{"formula": "amorphous Ga-Zn mixed oxide with a molar Ga-to-Zn ratio of 5:1", "case": "O atom (bonded to 2 Ga and 1 Zn; 3.34 Å from the defect) at an O vacancy with one H 3.9 Å away (charge +1; as H on metal; the missing O was bonded to 3 Ga; the metals nearest to the vacant site are Ga at 1.8 Å, Ga at 2.1 Å, Ga at 2.4 Å, Ga at 2.9 Å and Ga at 3.2 Å)", "xc": "r2SCAN meta-GGA", "remark": "not checked against measurements; a learned potential made the glass; without the cell's charged background, about 0.2 eV higher per unit of positive charge; with the core hole its sign may differ", "ΔE_B(O 1s, initial state) with respect to the pristine-film O average [eV]": 0.06, "initial-state O 1s core-level shift (CLS) from the same atom's binding energy in the pristine structure [eV]": 0.01}
{"formula": "MgZnSe2 (magnesium zinc selenide)", "sg": "P-4m2", "case": "Au_i, atomically ordered alloy", "xc": "DD-RSH-CAM", "d_min(Au–Se), q = +1 [Å]": 2.38, "d_min(Au–Se), q = 0 [Å]": 2.74, "d_min(Au–Mg), q = -1 [Å]": 2.71}
{"formula": "single bismuth atom on the (0001) face of ruthenium", "xc": "r2SCAN+rVV10", "nearest-neighbor Ru distance at the lowest-energy site [Å]": 2.73, "adsorption height at the most stable site, measured from the clean surface's topmost atom [Å]": 2.21, "QTAIM (Bader) charge at the minimum-energy site [e]": 0.24, "absolute value of the Hirshfeld-projected spin moment on the adatom, most stable site [μ_B]": 0.00, "hcp−fcc hollow-site energy difference [eV]": -0.030}
{"formula": "La-doped polar orthorhombic (Pca2_1) Hf0.5Zr0.5O2 with La on 6.25% of cation sites, compensating vacancies on 1.56% and uncompensated vacancies on 3.12% of the O sites", "case": "stress-free cell, one SQS of composition Hf15Zr15La2O61, uniform +P to -P reversal, polar ↔ spacer layers", "xc": "DFT-LDA", "remark": "not checked against measurements; an electronic state is unsure", "ΔE between final and initial polarization states, E_final − E_initial, with dopants kept on their original sites [meV per formula unit]": 47.4, "half the switched polarization along c [μC cm⁻²]": 50.7}
{"formula": "bare (110)-oriented NiAl surface", "case": "ordered monolayer of the amine C10H6F17N (R-NH2 → RNH2*, R = 1H,1H,2H,2H-perfluorodecyl), 2.47 molecules/nm², 2 per cell", "xc": "rev-vdW-DF2", "remark": "this kind of calculation missed its lab check", "adlayer thickness from the outermost atom of the uncoated surface to that of the adsorbates, disregarding hydrogen [Å]": 11.2}
{"formula": "Os", "sg": "P63/mmc", "case": "fully relaxed (0001)[2-1-10] shear deformation", "xc": "r2SCAN meta-GGA", "remark": "past the first instability in r2SCAN", "lowest vibrational frequency of a small supercell strained 10.5% in shear (rigid translations removed, imaginary shown as negative) [THz]": -2.29, "lowest vibrational frequency of a small supercell strained 14% in shear (rigid translations removed, imaginary shown as negative) [THz]": -3.69}
{"formula": "amorphous In-Ga oxide (In:Ga = 1:2)", "case": "In atom (neighbours O at 2.04, 2.12, 2.15 and 2.30 Å; H at 1.81 Å; nearest metal Ga at 3.25 Å; 1.81 Å from the defect) at interstitial H (charge -1; as H on metal; nearest metals In at 1.8 Å, In at 1.9 Å, Ga at 2.6 Å, Ga at 3.0 Å and Ga at 3.1 Å)", "xc": "HSE06 on r2SCAN geometries", "remark": "such values missed their lab check, which had only other elements; a learned potential made the glass; usually not the lowest form at this charge; includes a lasting rearrangement of the glass", "C_Q (e²qQ/h) of ¹¹⁵In [MHz]": -315, "electric-field-gradient (EFG) asymmetry η": 0.51}
{"formula": "the reactant complex of the gas-phase ligand exchange SiCl2(CH3)2 + Al(CH3)3 → SiCl(CH3)3 + Al(CH3)2Cl", "case": "singlet", "xc": "ωB97X-D3(BJ)", "r_Al–Cl (bond formed during the reaction) [Å]": 2.61, "Mayer bond order of the Al–Cl bond formed in the reaction": 0.27}
{"formula": "AlAs (aluminum arsenide)", "case": "nearest-neighbor H_i–H_i pair, charge 0, nearly D2d symmetry, local vibrational mode: the 3rd highest of 3, mainly a rattling of the whole H2 molecule", "xc": "PBEsol at r2SCAN's lattice", "ω_harm (64-site cell, 1 k-point) [cm⁻¹]": 521}
{"formula": "amorphous As2Se3", "case": "one HF molecule, at one cell's lowest site, centred 2.96 Å from the nearest atom of the undisturbed glass, closest contact H to Se 2.20 Å", "xc": "rev-vdW-DF2 on r2SCAN+rVV10 geometries", "remark": "not checked against measurements; a learned potential made the glass", "incorporation energy relative to the isolated gas species (negative if bound) [eV]": -0.52}
{"formula": "undercoordinated C atom with three Si neighbours near the interface of 4H-SiC/SiO2 on the polar faces of the 4H-SiC", "case": "0.8 Å into the 4H-SiC from interface 2, the C face, (000-1), of 4H-SiC against SiO2, total charge 0, reaction: C-H + HF → C-F + H2", "xc": "r2SCAN meta-GGA", "remark": "one path at one site in one model; an end point may not be fully relaxed; not checked against measurements", "barrier for the forward reaction [eV]": 5.02, "E_TS − E_FS [eV]": 2.87, "ΔE_rxn [eV]": 2.15}
{"formula": "W-O bond breaking by OH⁻(aq) in WO3 modeled as a WO2(OH)-OWO2OH cluster", "case": "with 4 extra water molecules treated explicitly, 1 mol L⁻¹ etchant, via hydrolysis", "xc": "ωB97M-V/C-PCM//B3LYP-D4", "remark": "this method missed its lab check; the metal has fewer neighbors than in many solids, so may react far more easily than its film; the metal may hold too few waters; ωB97M-V's barriers on metals are below measured ones; forms with a further bridge, which can be much lower, were left out", "Gibbs energy of activation at 25 °C taken as the largest increase from the reactants or any preceding minimum [kJ mol⁻¹]": 34.4, "log10 of the per-bond transition state theory rate in s⁻¹ at 25 °C in 1 M etchant": 6.8}
{"formula": "amorphous In-Zn oxide (In:Zn = 1:3)", "case": "O atom (bonded to 1 In and 2 Zn at 1.93 to 2.02 Å), defect-free, quenched sample 6", "xc": "r2SCAN with semicore states", "remark": "such values missed their lab check; a learned potential made the glass", "C_Q(¹⁷O) [MHz]": 2.32}
{"formula": "bulkward diffusion of O at tetragonal-phase MoSi2(110) (Mo/Si termination)", "case": "9.3 O/nm² (5/cell), weakest-bound adatom, surface → subsurface (≤ 2.15 Å deep), most stable site of each, rest on the surface", "xc": "rev-vdW-DF2 + harmonic transition-state theory", "remark": "not checked against measurements; a whole plane shifted sideways, so it may depend on the slab's size; the highest saddle may be that of a move along the surface; the saddle leads to a state with a displaced host atom; the saddle leads to a state with another adatom moved", "log₁₀[k(200 °C)/s⁻¹]": 0.1, "log₁₀[k(300 °C)/s⁻¹]": 2.4, "log₁₀[k(400 °C)/s⁻¹]": 4.0}
{"formula": "interstitial H near the interface of Si3N4 on the polar faces of Al0.25Ga0.75N", "case": "in amorphous Si3N4, 5.7 Å from interface 2 with N-face Al0.25Ga0.75N(000-1), bonded to 1 N in charge state +1 and to 1 Si in charge state -1", "xc": "HSE06 hybrid DFT", "remark": "one site in one model; the defect moves or rebonds away from this site; its depth differs with its charge; this method missed its lab check; includes rebonding", "configuration coordinate displacement ΔQ for the +1/-1 transition [amu^½ Å]": 8.4}
{"formula": "amorphous TiO2", "case": "reaction Ti-O + H2S → Ti-SH + H-O of one molecule with one Ti-O bond, at one 2.08 Å bond picked for a low transition state and for a low product, with the attacked Ti bonded to 5 O, and the leaving O to 2 Ti at an angle of 143° to the bond", "xc": "PBE0-D3(BJ) on r2SCAN+rVV10 geometries", "remark": "the same calculation in r2SCAN+rVV10 missed its lab check on reaction energies; a learned potential made the glass; other bonds change too; the search is unsure in glasses with a metal; the attacked bond doesn't fully break; includes a lasting rearrangement of the glass", "ΔE_rxn (vs. free molecule + empty glass, negative = favourable) [eV]": -0.25}
{"formula": "interstitial hydrogen near the interface between amorphous HfO2 and monolayer WS2", "case": "depth of 6.0 Å in amorphous HfO2 from interface 1, 1 O neighbor(s) in charge state +1, 2 Hf neighbor(s) in charge state -1", "xc": "HSE06+D3(BJ)", "remark": "one site in one model; a metastable level; this method missed its lab check; includes rebonding", "configuration coordinate displacement ΔQ for the 0/-1 transition [amu^½ Å]": 8.8}
{"formula": "bare β-Ga2O3(010)", "case": "surface Ga atom (bonded to 3 O, and to N of the adsorbate; 0.2 Å below the adsorbate-free surface's top heavy atom) beside reacted trisilylamine (split into H8NSi3 (on Ga and O) and H (on Ga)), coverage 0.73 per nm²", "xc": "r2SCAN on r2SCAN+rVV10 geometries", "remark": "the surface is metastable, as it has a lower form; other products may be lower", "Ga Bader charge (ground state) [e]": 1.82, "Ga Bader charge (core-hole state, incl. hole charge) [e]": 2.21}
{"formula": "inward diffusion of C at the Al-terminated Al3Ti(110) surface", "case": "1.4 C atoms/nm², from its most stable site up to 2.15 Å deep to that 2.15 to 5 Å deep", "xc": "rev-vdW-DF2", "remark": "not checked against measurements; a whole plane shifted sideways, so it may depend on the slab's size", "overall classical barrier height (ZPE excluded) [eV]": 2.10, "barrier zero-point correction ΔZPE [eV]": -0.03, "attempt frequency at 300 °C [s⁻¹]": 9.7e+12}
{"formula": "balanced reaction Ni(CO)4(g) + 4 H2O2(g) ⟶ Ni(s) + 4 H2O(g) + 4 CO2(g)", "xc": "ωB97M(2) with measured sublimation enthalpies", "remark": "the same calculation in ωB97M-V missed its lab check", "reaction enthalpy at 298 K [eV]": -12.20}
{"formula": "Zr", "sg": "P63/mmc", "case": "Fe diffusion by exchange with a vacancy, on the Zr sublattice, in a pair with one Zr vacancy", "xc": "optB86b-vdW on r2SCAN geometries", "remark": "the same calculation in r2SCAN missed its lab check on differences between solutes", "activation energy of diffusion with equilibrium vacancies [eV]": 2.79, "E_a for diffusion at constant c_v [eV]": 0.63}
{"formula": "ZrO2(-111) (monoclinic, clean surface)", "case": "Cl atom (bonded to Si, and to Zr of the surface; Cl-Si 2.20 Å, Cl-surface Zr 2.71 Å) of intact adsorbed SiHCl3, adsorbate coverage of 0.75 per nm²", "xc": "PBEsol ΔSCF on r2SCAN+rVV10 geometries", "remark": "not checked against measurements; at best metastable, as a reacted form is lower", "Cl 2p3/2 core-electron binding energy shift (ΔCEBE) relative to Cl bound to Si in an isolated SiHCl3 molecule [eV]": -2.07}
{"formula": "adsorbed Ir(C2H4)2(acac) on iridium (111) carrying 6.2 CH3/nm²", "case": "1.61 nm² cell, acac: acetylacetonate", "xc": "RPBE//rev-vdW-DF2", "remark": "the same calculation in rev-vdW-DF2 missed its lab check on clean surfaces; it may split as it lands; it binds differently on the clean surface", "E_ads − E_ads(clean surface), positive if weaker [eV]": 0.02}
{"formula": "fcc Cu Σ5(001) twist GB with Ta solute", "case": "on Cu sites, solute coverage 3.13 atoms/nm²", "xc": "PBEsol + Landauer transport", "remark": "the same calculation in r2SCAN missed its lab check on pure metals' clean boundaries; may not be converged", "segregation-induced change in GB specific resistance [fΩ m²]": 0.861, "resistance–area product (RA) [fΩ m²]": 1.02, "mean reflection coefficient for electrons [%]": 53.2, "area-normalised Landauer conductance, G/A [×10¹⁵ S/m²]": 0.5205}